formula, case, theory, remark, initial-state In 1s binding-energy shift (relative to its element's mean in the defect-free film) [eV], initial-state In 1s binding-energy shift (relative to the same atom without the defect) [eV]
"InGaZnO₄ (amorphous, quench rate = 3 K/ps)", "In atom (with a share of the trapped electrons; neighbours O at 2.14, 2.31 and 2.35 Å; nearest metal Zn at 2.77 Å; 2.56 Å from the defect) at interstitial H (charge -1; as a hydroxyl; nearest metals Ga at 2.4 Å, In at 2.6 Å, Ga at 2.7 Å, Ga at 2.9 Å and Zn at 3.1 Å)", DFT (r2SCAN), "not checked against measurements; a learned potential made the glass; metals trap two of the electrons, and in HSE06 such forms are almost never as stable as charge +1; without the cell's charged background, about 0.2 eV higher per unit of positive charge; with the core hole its sign may differ", 0.46, 0.02
amorphous In-Ga-O with In:Ga = 1:2, "In atom (bonded to 5 O; 3.85 Å from the defect) at an O vacancy (charge +2; the missing O was bonded to 4 Ga; nearest metals Ga at 2.1 Å, Ga at 2.1 Å, Ga at 2.1 Å, Ga at 2.2 Å and Ga at 3.3 Å)", DFT (r2SCAN), "not checked against measurements; a learned potential made the glass; without the cell's charged background, about 0.2 eV higher per unit of positive charge; with the core hole its sign may differ", -0.22, -0.18
amorphous InGaZnO_x (In/Ga/Zn molar ratio 5/1/6), "In atom (bonded to 4 O; 3.74 Å from the defect) at an O vacancy (charge +2; the missing O was bonded to 2 In and 2 Zn; nearest metals Zn at 1.9 Å, In at 2.2 Å, In at 2.3 Å, Zn at 2.6 Å and Ga at 3.2 Å)", DFT (r2SCAN), "not checked against measurements; a learned potential made the glass; without the cell's charged background, about 0.2 eV higher per unit of positive charge; with the core hole its sign may differ", 0.45, -0.12
amorphous InGaZnO_x (In/Ga/Zn molar ratio 10/1/1), "In atom (bonded to 4 O; 3.87 Å from the defect) at interstitial H (charge -1; as H on metal; nearest metals In at 1.9 Å, In at 2.2 Å, In at 2.6 Å, In at 3.2 Å and In at 3.3 Å)", DFT (r2SCAN), "not checked against measurements; a learned potential made the glass; usually not the lowest form at this charge; without the cell's charged background, about 0.2 eV higher per unit of positive charge; with the core hole its sign may differ", -0.08, -0.13
non-crystalline In₂O₃, "In atom (bonded to 6 O; 3.65 Å from the defect) at an O vacancy holding two H (charge 0; as two H on metals; the missing O was bonded to 4 In; nearest metals In at 1.8 Å, In at 2.4 Å, In at 2.5 Å, In at 3.1 Å and In at 3.7 Å)", DFT (r2SCAN), not checked against measurements; a learned potential made the glass; with the core hole its sign may differ, -0.35, 0.02
amorphous InGaZnO_x (In/Ga/Zn molar ratio 5/1/3), "In atom (bonded to 6 O; 2.58 Å from the defect) at an O vacancy holding two H (charge +2; as one H on metal and a hydroxyl; the missing O was bonded to 3 In and 1 Zn; nearest metals In at 2.0 Å, In at 2.5 Å, In at 2.6 Å, Zn at 2.6 Å and In at 3.6 Å)", DFT (r2SCAN), "not checked against measurements; a learned potential made the glass; without the cell's charged background, about 0.2 eV higher per unit of positive charge; with the core hole its sign may differ", -0.10, 0.32
amorphous InGaZnO_x (In/Ga/Zn molar ratio 3/2/1), "In atom (bonded to 5 O; 3.48 Å from the defect) at an O vacancy holding one H (charge -1; as H on metal; the missing O was bonded to 2 In, 1 Ga and 1 Zn; nearest metals Ga at 2.1 Å, In at 2.1 Å, Zn at 2.4 Å, In at 2.5 Å and In at 3.6 Å)", DFT (r2SCAN), "not checked against measurements; a learned potential made the glass; metals trap two of the electrons, and in HSE06 such forms are almost never as stable as charge +1; includes a lasting rearrangement of the glass; without the cell's charged background, about 0.2 eV higher per unit of positive charge; with the core hole its sign may differ", -0.13, -0.23
amorphous In-Ga-O with In:Ga = 3:1, "In atom (bonded to 6 O; 3.69 Å from the defect) at interstitial H (charge +1; as a hydroxyl; nearest metals In at 2.7 Å, In at 2.8 Å, In at 2.8 Å, Ga at 3.0 Å and In at 3.2 Å)", DFT (r2SCAN), "not checked against measurements; a learned potential made the glass; includes a lasting rearrangement of the glass; without the cell's charged background, about 0.2 eV higher per unit of positive charge; with the core hole its sign may differ", -0.27, 0.03
amorphous InGaZnO_x (In/Ga/Zn molar ratio 2/1/1), "In atom (bonded to 5 O; 3.67 Å from the defect) at an O vacancy holding two H (charge +2; as one H on metal and a hydroxyl; the missing O was bonded to 2 In and 2 Zn; nearest metals Zn at 1.9 Å, In at 2.2 Å, In at 2.2 Å, Zn at 2.6 Å and Zn at 3.5 Å)", DFT (r2SCAN), "not checked against measurements; a learned potential made the glass; without the cell's charged background, about 0.2 eV higher per unit of positive charge; with the core hole its sign may differ", 0.44, 0.00
amorphous InGaZnO_x (In/Ga/Zn molar ratio 2/2/1), "In atom (bonded to 5 O and 1 H; to 6 O without the defect; 1.93 Å from the defect) at interstitial H (charge -1; as H on metal; nearest metals Zn at 1.6 Å, In at 1.9 Å, In at 3.0 Å, Zn at 3.3 Å and Zn at 3.3 Å)", DFT (r2SCAN), "not checked against measurements; a learned potential made the glass; usually not the lowest form at this charge; includes a lasting rearrangement of the glass; without the cell's charged background, about 0.2 eV higher per unit of positive charge; with the core hole its sign may differ", -0.33, 0.22
amorphous InGaZnO_x (In/Ga/Zn molar ratio 3/1/2), "In atom (bonded to 6 O; 3.92 Å from the defect) at an O vacancy (charge 0; the missing O was bonded to 2 In, 1 Ga and 1 Zn; nearest metals In at 1.5 Å, In at 1.7 Å, Ga at 2.3 Å, Zn at 2.9 Å and Ga at 3.4 Å)", DFT (r2SCAN), not checked against measurements; a learned potential made the glass; includes a lasting rearrangement of the glass; with the core hole its sign may differ, 0.20, 0.20